According to MACE-MPA-0 (machine-learned potential), Sr2LaNbO6 [Amm2] (remark: without LO-TO splitting) has a highest-frequency Γ mode without LO–TO splitting of 797 cm^-1. At the DFT (PBE) level, K<sub>3</sub>ScI<sub>6</sub> [Fm-3m, cubic] shows a D<sub>calc</sub> of 3.170 g/cm3, a mean nearest-neighbour distance of 3.237 Å, a lattice parameter a of 12.46 Å and an average of the 6 shortest interatomic distances from the Sc site of 2.886 Å. At the DFT (PBE) level, CoIr2NiSi4 [Pm] (-1.5% biaxial strain in the (001) plane) shows a lattice parameter a of 5.226 Å, a cell length b of 3.274 Å, a cell length c of 6.169 Å, a D<sub>calc</sub> of 9.665 g/cm3, a mean nearest-neighbour distance of 2.343 Å and a d<sub>min</sub>(Si–first shell) of 2.304 Å. According to DFT (PBE), Co<sub>3</sub>NiSi<sub>8</sub> [Pmmm, orthorhombic] has a lattice parameter a of 3.792 Å, a cell length b of 5.371 Å, a cell length c of 7.594 Å, a D<sub>calc</sub> of 4.941 g/cm3 and a mean nearest-neighbour distance of 2.312 Å.